Computed values

[r²SCAN] molybdenum (Im-3m), unsupported (110) film with a thickness of 0.67 nm, made, 3 atomic layers, with 7.1 N atoms/nm² adsorbed in an ordered layer on the top face: density of states at the Fermi energy per conductor atom = 0.630 states/(eV atom)
[GGA-PBEsol] HfAl (Cmcm), randomly distributed Hf vacancies, 6.2 per 100 lattice sites, or 12% of the Hf sites: density of states at the Fermi level = 0.65 states/(eV atom)
[PBEsol on rescaled r2SCAN geometries] iridium (Fm-3m), suspended 0.44 nm diameter [111]-oriented nanowire, 7 atoms per repeat (remark: another spin state competes): smearing-broadened DOS(EF) for an in-gap Fermi level = 0.908 states/(eV atom)
[LDA on PBEsol geometries] purple plague (Fm-3m), Al randomly substituted for Au, 5.8 per 100 lattice sites, or 17% of the Au sites: density of states at the Fermi level = 0.27 states/(eV atom)
[GGA-PBEsol] niobium disilicide (P6222), Nb randomly substituted for Si, 12.2 per 100 lattice sites, or 18% of the Si sites: density of states at the Fermi level = 0.47 states/(eV atom)
[GGA-PBEsol] Ni2Al3 (P-3m1), antisite mixing between the sublattices, long-range order parameter 0.75, where 1 is ordered and 0 random: density of states at the Fermi level = 0.35 states/(eV atom), excess energy per atom over the defect-free crystal = 0.153 eV atom⁻¹
[RPBE on rescaled r2SCAN geometries] cobalt monosilicide (P213), suspended 0.65 nm diameter [100]-oriented nanowire, 14 atoms per repeat, as Co7Si7 (remark: partly reconstructed from the ideal cut): density of states at the Fermi level = 0.879 states/(eV atom)
[PBEsol on rescaled r2SCAN geometries] niobium (Im-3m), unsupported (110) film with a thickness of 1.41 nm, made, 6 atomic layers: density of states at the Fermi level = 1.37 states/(eV atom)
[r²SCAN] nickel disilicide (Fm-3m), unsupported (111) film with a thickness of 3.11 nm, made, 30 atomic layers, both faces Si-terminated and cut 0.78 Å above the next Ni layer: density of states at the Fermi level = 0.270 states/(eV atom)
[LDA on PBEsol geometries] TiSi (Pnma), antisite disorder, long-range order parameter 0.50, where 1 is ordered and 0 random (remark: run without spin, though such a defect may be magnetic; the lattice partly rebuilt itself on relaxing; a cell changed shape, which a film might not allow): density of states at the Fermi level = 0.71 states/(eV atom), excess energy per atom over the defect-free crystal = 0.372 eV atom⁻¹
[r2SCAN on PBEsol geometries] dimolybdenum nitride (I41/amd), O randomly substituted for N, 6.2 per 100 lattice sites, or 19% of the N sites (remark: the perfect host distorts too; even the perfect host changes shape in PBEsol, so it may not keep this structure): density of states at the Fermi level = 0.62 states/(eV atom)
[r²SCAN] scandium trialuminide (Pm-3m), unsupported (111) film with a thickness of 1.42 nm, made, 6 atomic layers: density of states at the Fermi level = 0.376 states/(eV atom)
[r2SCAN on PBEsol geometries] rhodium aluminide (Pm-3m), random distribution of interstitial oxygen, 11.8 per 100 lattice sites (remark: not fully relaxed): density of states at the Fermi level = 0.29 states/(eV atom)
[PBEsol on rescaled r2SCAN geometries] TiN (Fm-3m), free-standing 4.02 nm thick (100) film, 19 atomic layers: density of states at the Fermi level = 0.401 states/(eV atom)
[GGA-PBEsol] W65O35 with an amorphous structure, melt-quenched (remark: its elements have begun to separate, so it may depend on the cell's size; not fully relaxed; a learned potential made the glass): N(EF) = 0.47 states/(eV atom)
[PBEsol on rescaled r2SCAN geometries] NiSi (Pnma), free-standing 0.67 nm thick (010) film, 4 atomic layers, with 3.5 N atoms/nm² adsorbed in an ordered layer on the top face: density of states at the Fermi energy per conductor atom = 0.302 states/(eV atom)
[GGA-PBEsol] amorphous Mo3Al, melt-quenched (remark: a learned potential made the glass): N(EF) = 0.71 states/(eV atom), energy above the Pm-3n crystal = 0.405 eV/atom
[r2SCAN on PBEsol geometries] cobalt disilicide (Fm-3m), randomly distributed Co vacancies, 5.8 per 100 lattice sites, or 17% of the Co sites: density of states at the Fermi level = 0.28 states/(eV atom)
[PBEsol on rescaled r2SCAN geometries] ruthenium aluminide (Pm-3m), unsupported (100) film with a thickness of 1.04 nm, made, 7 atomic layers, both faces Al-terminated, with 5.6 O atoms/nm² adsorbed in an ordered layer on the top face: density of states at the Fermi energy per conductor atom = 0.522 states/(eV atom)
[LDA on PBEsol geometries] Pd2Si (P-62m), randomly placed Si vacancies, 12.2 per 100 lattice sites, or 37% of the Si sites (remark: the lattice partly rebuilt itself on relaxing; a cell changed shape, which a film might not allow): density of states at the Fermi level = 0.42 states/(eV atom)
[r²SCAN] nickel monoaluminide (Pm-3m), suspended 0.94 nm diameter [110]-oriented nanowire, 24 atoms per repeat, as Al12Ni12: density of states at the Fermi level = 0.485 states/(eV atom)
[r²SCAN] WSi2 (I4/mmm), free-standing 0.68 nm thick (110) film, 3 atomic layers, with 5.6 Cl atoms/nm² adsorbed in an ordered layer on the top face (remark: magnetic here, unlike the bulk, perhaps spuriously): density of states at the Fermi energy per conductor atom = 0.483 states/(eV atom)
[PBEsol on rescaled r2SCAN geometries] aluminum (Fm-3m), unsupported (111) film with a thickness of 5.07 nm, made, 22 atomic layers: density of states at the Fermi level = 0.410 states/(eV atom)
[LDA on PBEsol geometries] amorphous Ni5Al3, melt-quenched (remark: a learned potential made the glass): N(EF) = 0.59 states/(eV atom), energy above the Cmmm crystal = 0.177 eV/atom